GGA-PBEsol run on trigonal Y2ZrN3 [P-3m1] finished: density ρ = 6.48 g/cc, energy relative to the most stable decomposition products = 6 meV atom⁻¹, DOS(E_F) = 0.18 per eV per atom
r²SCAN run on ε-In2S3 finished: r2SCAN electronic dielectric constant = 7.88; vs experimental value: In2S3 (β, I41/amd): electronic permittivity 6.5 (300 K, n-type)
r²SCAN run on Zr2TcIn [P4/mmm] finished: volume per atom = 19.9 A^3/atom
HSE run on cubic TaSb [P2_13] finished: computed bandgap = 0.00 eV